According to r2SCAN+D3(BJ)+SOC, Ir3PdCa6Sr4 (P1) (remark: doubtful: it includes the strain energy of another functional's geometry) has an excess enthalpy over a mechanical mixture of C2/m Sr2Ca3Ir2 and C2/m Sr2Ca3Pd2 of -8.307 meV atom⁻¹.